Calculated properties

r2SCAN + spin-orbit coupling gives electrons in CsLi(NH2)2 in P6222 a 900 K Seebeck coefficient when doped to 1e+18 carriers per cubic centimeter of -542 μV K⁻¹, a 900 K Seebeck coefficient when doped to 1e+19 carriers per cubic centimeter of -345 μV K⁻¹ and a 900 K Seebeck coefficient when doped to 1e+20 carriers per cubic centimeter of -163 μV K⁻¹.

r2SCAN + spin-orbit coupling predicts that electrons in Dy2O2S in No. 164 has a 900 K Seebeck coefficient when doped to 1e+18 carriers per cubic centimeter of -650 μV K⁻¹, a 900 K Seebeck coefficient when doped to 1e+19 carriers per cubic centimeter of -452 μV K⁻¹, a 900 K Seebeck coefficient when doped to 1e+20 carriers per cubic centimeter of -260 μV K⁻¹ and a 900 K Seebeck coefficient when doped to 1e+21 carriers per cubic centimeter of -108 μV K⁻¹.

HSE06 + spin-orbit coupling predicts that electrons in Bi6HfO8(PO4)2 in No. 5 has a 900 K Seebeck coefficient when doped to 1e+18 carriers per cubic centimeter of -633 μV K⁻¹, a 900 K Seebeck coefficient when doped to 1e+19 carriers per cubic centimeter of -434 μV K⁻¹, a 900 K Seebeck coefficient when doped to 1e+20 carriers per cubic centimeter of -237 μV K⁻¹ and a 900 K Seebeck coefficient when doped to 1e+21 carriers per cubic centimeter of -60 μV K⁻¹.

HSE06 + spin-orbit coupling gives electrons in Ba4Te2SeS in No. 10 a 900 K Seebeck coefficient when doped to 1e+18 carriers per cubic centimeter of -636 μV K⁻¹, a 900 K Seebeck coefficient when doped to 1e+19 carriers per cubic centimeter of -438 μV K⁻¹, a 900 K Seebeck coefficient when doped to 1e+20 carriers per cubic centimeter of -245 μV K⁻¹ and a 900 K Seebeck coefficient when doped to 1e+21 carriers per cubic centimeter of -89 μV K⁻¹.